DFT results

LAK ΔSCF on r2SCAN geometries predicts that an O atom (neighbours Ga at 1.81 Å (which has 4 O), Zn at 1.90 Å (4 O), In at 2.08 Å (4 O); 2.91 Å from the defect) at interstitial H (charge -1; as H on metal; nearest metals In at 1.8 Å, Ga at 2.7 Å, Zn at 2.9 Å, Ga at 2.9 Å and In at 2.9 Å) in non-crystalline InGaZnO₄ formed by cooling at 3 kelvin per picosecond (remark: not checked against measurements; a learned potential made the glass; usually not the lowest form at this charge; includes a lasting rearrangement of the glass; without the cell's charged background, about 0.2 eV higher per unit of positive charge) has a ΔE_B(O 1s) with respect to the pristine-film O average of 0.14 eV.
transition-state theory on ωB97M(2)//PBE0-D3(BJ) predicts that the gas-phase reaction AlEt3 + H2O → AlEt2(OH) + C2H6 (remark: not checked against measurements; the reactants first form a complex; the barrier from the reactants' complex may be much higher) has a log10(k_obs/s⁻¹) under pseudo-first-order conditions, 100 Pa co-reactant, 200 °C of 3.2, a log10(k_obs/s⁻¹) under pseudo-first-order conditions, 100 Pa co-reactant, 300 °C of 3.0 and a log10(k_obs/s⁻¹) under pseudo-first-order conditions, 100 Pa co-reactant, 400 °C of 3.0.
HSE06 predicts that Pt on Si's site next to interstitial C in diamond cubic Si in Fd-3m (charge +1, spin 1/2, about Cs symmetry, nucleus: Pt with 5 Si at 2.40 to 2.68 Å, part of the defect, 3.6 Å from the atom with the most spin) (remark: transition-metal guests' couplings missed their lab check) has a smallest-magnitude principal value of the ¹⁹⁵Pt hyperfine tensor of -18.9 MHz, an intermediate-magnitude principal value of the ¹⁹⁵Pt hyperfine tensor of 22.9 MHz, a ¹⁹⁵Pt hyperfine A-tensor eigenvalue of greatest magnitude of -27.2 MHz and a core-polarization part of the isotropic ¹⁹⁵Pt hyperfine coupling of 14 MHz.
r²SCAN gives a (303̄4) twin boundary in TaN with the WC structure (remark: a lower structure may exist) a largest interstitial void radius, measured to the nearest nucleus of 2.09 angstrom.
RPBE//rev-vdW-DF2 gives the reaction AlH₃I* + ScI₂* → AlH₂I* + ScHI₂* on the Al/Sc-terminated Al₃Sc(111) surface (remark: this method puts whole depositions too far uphill; a pose with a barely broken bond is lower) a reaction energy for separately adsorbed reactants and products of -0.48 eV.
HSE06 predicts that an Al atom (bonded to 5 O at 1.80 to 1.91 Å; 5.5 Å into the amorphous Al2O3 from the interface) in a stack of Al2O3 on In-terminated InP(001) (remark: one small model of the interface) has a q_Al (IAO, ground state) of 1.31 e.
r²SCAN predicts that cleavage along the (110) plane of NbAl₃ in I4/mmm, tetragonal (D022 structure, cut between atomic planes 1.35 Å apart, with Al outermost on one side and Nb and Al on the other) (remark: r2SCAN probably overstates the clean faces' magnetism) has an unrelaxed separation energy at an opening displacement of 0.15 Å of 0.130 J/m^2, an unrelaxed separation energy at an opening displacement of 0.3 Å of 0.448 J/m^2, an unrelaxed separation energy at an opening displacement of 0.45 Å of 0.872 J/m^2, an unrelaxed separation energy at an opening displacement of 0.6 Å of 1.342 J/m^2, an unrelaxed separation energy at an opening displacement of 0.65 Å of 1.502 J/m^2 and an unrelaxed separation energy at an opening displacement of 0.8 Å of 1.977 J/m^2.
HSE06 predicts that interstitial O in a stack of orthorhombic Hf0.5Zr0.5O2 between TiN(111) electrodes with 5.6 more O per nm² (2.6 Å inside the electrode from interface 1, 6.3×10¹³ per cm²) (remark: one site in one model; run without spin) has a Bader charge of the O atom of -1.24 e.
PBEsol on r2SCAN+rVV10 geometries predicts that a freestanding (011)-oriented Hf₀.₅Zr₀.₅O₂ thin film 8 cation layers thick, cut from the ferroelectric orthorhombic Pca2_1 phase (polar axis along c, alternating Hf and Zr planes, 4 H₂O adsorbed on each surface and 1 H⁺ transferred from the positive to the negative surface per 37 Å² cell) (remark: not checked against measurements; some molecules are loosely bound and turn easily; sensitive to the arrangement of H) has a vacuum level (VL) offset of the +P face with respect to the −P face of 1.19 eV.
HSE06 predicts that Ge-site Ce in rutile germanium(IV) oxide in P42/mnm, tetragonal has a minimum Ce–O interatomic distance in charge state 0 of 2.08 angstrom and a displacement of Ce from the lattice site in charge state 0 of 0.23 angstrom.
CCSD(T)//ωB97X-D3(BJ) gives gaseous SiH3(CF3) (name: (trifluoromethyl)silane) (remark: not checked against measurements) a VIE of 12.44 eV.
r2SCAN+rVV10 predicts that a substrate-free MoS₂ monolayer with sulfur vacancies on 1/16 of its top-face S sites and adsorbed SiCl₄ (adsorbed as the whole molecule, 0.72 per square nanometre) has a surface distortion energy of 0.00 eV, an E_def(adsorbate) of 0.00 eV, an interaction energy between the deformed adsorbate and the deformed surface of -0.43 eV, a dispersion component of the adsorption energy from the nonlocal correlation functional of -0.32 eV, a zero-point energy change upon adsorption (ΔZPE) of 0.01 eV and a highest harmonic wavenumber of the adsorbate of 613 1/cm.
HSE06 predicts that the point defect Na_In in wurtzite InN (remark: a further charge may be stable; this method missed its lab check) has a most positive stable charge of 0.00 e and a lowest thermodynamically stable charge state of -1 e.
r²SCAN gives polar orthorhombic (Pca21) ZrO₂ with Sr on 3.12% of the cation sites and compensating vacancies on 1.56% of the O sites ((111)-oriented film at 0% epitaxial strain, biaxial, one Zr₃₁SrO₆₃ special quasirandom structure, uniform switching through the t-phase) (remark: the same calculation in r2SCAN+rVV10 missed its lab check; real films switch at far lower fields) an intrinsic coercive field from the maximum slope of the switching path, forward of 8.2 MV/cm and an intrinsic coercive field for backward switching, from the steepest slope of the energy path of 4.9 MV/cm.
r2SCAN+rVV10 gives TDMAH adsorbed on clean Pd(111) (adsorbed as the whole molecule, 0.95 per square nanometre) a surface distortion energy of 0.10 eV, an E_def(adsorbate) of 2.86 eV, an interaction energy between the deformed adsorbate and the deformed surface of -6.61 eV and a dispersion component of the adsorption energy from the nonlocal correlation functional of -1.40 eV.
GGA-PBEsol predicts that atomic nitrogen adsorbed on the (110) surface of Mo in Im3̄m, cubic (unreconstructed vicinal (5 4 1̄) face with terraces 11.5 Å across, ledges along [11̄1] decorated with one N per 8.1 Å, each binding to 2 edge-row Mo and 1 terrace Mo) has a height relative to the unrelaxed step edge of 0.97 angstrom, a lateral position relative to the bulk-terminated step edge (lower-terrace side positive) of -0.83 angstrom and a d_min(N-Mo) of 1.96 angstrom.